Simulation summary

Pt5Ga [P-62m] | PBEsol | bulk modulus: 256 GPa
tetragonal ZnHgMg2Se4 [#115] | PBEsol | bulk modulus: 52 GPa
orthorhombic W3Ti3Si4 [#38] | PBEsol | bulk modulus: 211 GPa
trigonal SnAl2Pt9 [#164] | r2SCAN | bulk modulus: 240 GPa
hexagonal Cu3Rh [#187] | PBEsol | bulk modulus: 194 GPa
Y3Zn2Ga [P4/mmm] | PBEsol | bulk modulus: 69 GPa
tetragonal SrSiP2 [#122] | PET-OMat-S (machine-learned potential) | bulk modulus: 52 GPa
MnNiIrPt [Pmmm] | PET-OMat-S (machine-learned potential) | bulk modulus: 191 GPa
Sr2SbBr [P4/mmm] | MACE-MPA-0 (machine-learned potential) | bulk modulus: 33 GPa
TiAlN2 [P4/mmm] | r2SCAN | bulk modulus: 279 GPa
tetragonal AlZnCuIr [#119] | PET-OMAD-S (machine-learned potential) | bulk modulus: 170 GPa
orthorhombic MoLuN3 [#63] | PET-OMAD-S (machine-learned potential) | bulk modulus: 142 GPa
monoclinic Cu4Ag2AsPS8 [#6] | PBEsol | bulk modulus: 80 GPa
hexagonal ZnCdCs2P2 [#187] | PBEsol | bulk modulus: 35 GPa
hexagonal PdBaP [#187] | PET-OMat-S (machine-learned potential) | bulk modulus: 63 GPa
cubic Al2Sc6CN [#225] | PBEsol | bulk modulus: 112 GPa
Al5P3Se3 [Pmm2] | PBEsol | bulk modulus: 57 GPa
orthorhombic Cd3BeTe2Se2 [#35] | PBEsol | bulk modulus: 51 GPa
tetragonal Ru3Zr2Hf [#123] | PBEsol | bulk modulus: 203 GPa
Mn5Os [Cmmm] | r2SCAN (remark: doubtful: it relaxed to a cell whose proportions differ from the given one's by over 8%) | bulk modulus: 117 GPa
tetragonal Ga2Mn2Y [#139] | PET-OMat-S (machine-learned potential) (remark: not the ground state) | bulk modulus: 77 GPa
tetragonal InTa3 [#123] | PBEsol | bulk modulus: 169 GPa
monoclinic SnHgAg2STe3 [#8] | r2SCAN | bulk modulus: 40 GPa
monoclinic Al2Na2OSe3 [#5] | HISS | bulk modulus: 37 GPa
AlAsGeSe [P3m1] | rVV10 | bulk modulus: 33 GPa
L12 Ni3Au | MACE-MPA-0 (machine-learned potential) | bulk modulus: 173 GPa
monoclinic Cd3ZnBa8 [#12] | PBEsol | bulk modulus: 16 GPa
rhombohedral Al2Zn3Se6 [#146] | SevenNet-0 (machine-learned potential) | bulk modulus: 38 GPa
TaTi3C2N2 [P3m1] | PBEsol | bulk modulus: 272 GPa
K5AuAs2 [R-3m] | MACE-MPA-0+D3(BJ) (machine-learned potential) | bulk modulus: 23 GPa
trigonal Zn2Ag2LaBa [#164] | PET-OMAD-S (machine-learned potential) | bulk modulus: 44 GPa
tetragonal VNbY2O8 [#119] | PET-MAD-S 1.6 (machine-learned potential) | bulk modulus: 132 GPa